Computed values

According to PBEsol, the (11-20) surface of LaCoO3 [R-3c] (5.4 Å film) (remark: doubtful) has a near-Fermi-level density of states (DOS, window half-width ≈ 0.2 eV) of 0.555 states/eV per atom.

According to LDA, a (1 1 0)-oriented surface of MnAu$_{2}$Al intermetallic [#225] (9.0 Å thick film) has a near-Fermi-level density of states (DOS, window half-width ≈ 0.2 eV) of 0.489 states/eV per atom, a degree of spin polarisation around E$_{F}$ of -29.44 % and a maximum local spin moment of 4.122 Bohr magnetons.

According to rev-vdW-DF2, W$_{4}$As$_{4}$IBr$_{3}$ [#6] has a volume of 21.9 Å^3/atom.

According to PBE, neutral germanium on the silicon site (Ge$_{Si}$) (next to 2 C) in Si$_{4}$C$_{3}$Ge [#38] (32 atoms per supercell, pure elements as reference) has a defect formation enthalpy ΔH$_{f}$ of 1.04 eV.

At the PET-OMat-S (machine-learned potential) level, the (11-20) surface of Al2PAs [R3m] (9.9 Å film) shows a specific surface energy of 0.78 J/m^2.

At the HSE03 level, a (001) slab of cesium iodide (CsI) (approx. thickness 8 Å, Rb instead of the outermost Cs) shows a computed lowest direct bandgap of 4.565 eV.

According to PBEsol, a substitutional lead impurity at the tin site (Pb$_{Sn}$) in Nb$_{2}$CSn MAX phase (1/8 substitution) has a near-Fermi-level density of states (DOS, window half-width ≈ 0.4 eV) of 0.488 states/eV per atom.

According to rev-vdW-DF2, a substitutional sulfur impurity at the selenium site (S$_{Se}$) (next to 3 Ti) in titanium platinum selenide (TiPtSe$_{4}$) [#164] (1/16 substitution) (remark: doubtful: it includes the strain energy of another functional's geometry) has a ΔE$_{sub}$ of -0.48 eV.

According to r2SCAN, ordered Si$_{0.375}$Ge$_{0.625}$ [#215] has a Hill-averaged shear modulus G$_{H}$ of 61.60 GPa, an E$_{Hill}$ of 147.7 GPa, a Poisson's ratio (Hill) of 0.199, an estimated Vickers hardness (empirical correlation) of 9.301 GPa, a longitudinal sound speed in the polycrystalline material of 6.183 km s⁻¹ and a polycrystalline shear wave velocity of 3.790 km s⁻¹.

At the PET-OMat-S+D3(BJ) (machine-learned potential) level, a substitutional selenium impurity at the nitrogen site (Se$_{N}$) (3-fold site) in V$_{2}$SiN$_{2}$S$_{2}$ [#187] (biaxially strained by -2.4% in the ordered crystal's own (0001) plane, 1 out of 8) shows a ΔE$_{sub}$ of 7.40 eV.

At the PET-OMAD-S (machine-learned potential) level, the (010) surface of ZrTa4C5 [Immm] (4.5 Å film) shows a specific surface energy of 1.78 J/m^2.

At the PBE level, a (10-10)-oriented surface of Ti$_{2}$CN [#166] (5.2 Å thick film) shows a specific surface energy of 3.49 J/m^2.

At the PBEsol level, a (1 0 0)-oriented surface of ordered Hf$_{0.5}$Ti$_{0.5}$O$_{2}$ [#12] (10.1 Å thick film) shows a computed band gap of 2.26 eV. In the lab, Hf0.5Ti0.5O2 (orthorhombic, Pbcn) shows an optical gap of 3.42 eV (film, annealed, indirect allowed transition, XPS Hf:Ti 0.38:0.62, optical absorption).

At the MACE-MPA-0 (machine-learned potential) level, Ga$_{2}$AlNAs$_{2}$ [#44] (remark: doubtful: it relaxed to a cell whose proportions differ from the given one's by over 8%) shows a volume of 18.5 Å^3/atom.

According to revPBE, a (11-20)-oriented surface of B$_{2}$NP [#156] (5.8 Å thick film) has an E$_{vac}$ − E$_{VBM}$ of 5.09 eV.

According to r2SCAN, yttrium titanium germanide (YTiGe) [#129] has a near-Fermi-level density of states (DOS, window half-width ≈ 0.2 eV) of 0.920 states/eV per atom.